Simulation summary

PBE predicts that Ca2CuAsO4 (space group P4/mmm, No. 123) (on the lattice of Ca2CuSbO4) has an avg. NN distance rNN of 2.205 Å and a mean bond length between the As site and its 4 nearest neighbours of 2.083 Å.

r²SCAN predicts that Sc5InN6 (space group P2/m, No. 10) (-1% uniaxial strain along [010]) has an effective mass of electrons of 0.31 mₑ.

GFN1-xTB (tight binding) predicts that NbMoS3Se (space group P3m1, No. 156) (+0.5% uniaxial strain along [1-100]) has an average DOS within approximately ±0.2 eV of the Fermi level of 0.788 states/eV per atom, an energy difference ΔE with respect to the unstrained lattice of 0.190 meV/atom and a σ_uniaxial (tensile > 0) of 0.574 GPa.

SevenNet-0 (machine-learned potential) predicts that CaCuO2 (space group P4/mmm) has a c44 of 30.99 GPa, a ν (Hill average) of 0.282, a polycrystalline P-wave velocity of 6.388 km/s, a transverse elastic wave velocity in the polycrystal of 3.519 km/s and a Debye temperature from elastic wave velocities of 509.9 K.

vdW-DF gives Sn2Ge3Te5 (space group C2/m, No. 12) a formation enthalpy of -0.20 eV atom⁻¹.

bond-order (force field) predicts that Cd5SeTe4 (space group R3m, No. 160) (+1.6% biaxial strain in the (0001) plane, other dimensions held) has an energy difference ΔE with respect to the unstrained lattice of 4.717 meV/atom and an average in-plane stress (tensile positive) of 1.392 GPa.

LDA gives a sheet of WSSe (remark: doubtful) an E_vac − E_VBM of 6.05 eV.

r²SCAN gives Ge11Sn3 (space group Cm, No. 8) a mean bond length between the Sn site and its 4 nearest neighbours of 2.627 Å.

PBEsol gives Mg14AgSb (space group P-6m2) (-1% uniaxial strain along [0001]) a mean atomic volume of 21.6 Å³/atom.

PBE+D3(BJ) gives TiPt2Se6 (space group P-3m1, No. 164) (+1.2% biaxial strain in the (0001) plane) a mean atomic volume of 20.7 Å³/atom.

r²SCAN predicts that AgAuCoO2 (space group C2/c, No. 15) has a maximum spin magnetic moment on a single atom of 2.610 μB.

PBE predicts that Sr2IrO2S2 (space group I4/mmm, No. 139) has an average DOS within approximately ±0.2 eV of the Fermi level of 0.568 states/eV per atom, an electron spin polarization in an energy window around EF of -33.09 % and a maximum spin magnetic moment on a single atom of 0.520 μB.